[DFT-LDA] W4Se3Te5 in Pm, No. 6 (remark: doubtful: it includes the strain energy of another functional's geometry): E_f = -0.21 eV atom⁻¹